DFT results

Task: estimate the r²SCAN result for Mg3ZnN (100) in No. 221 (remark: on the Mg2N side of (100), N next to Mg, H to N).
Answer: energy of NH3's fragments side by side in r2SCAN -1.19 eV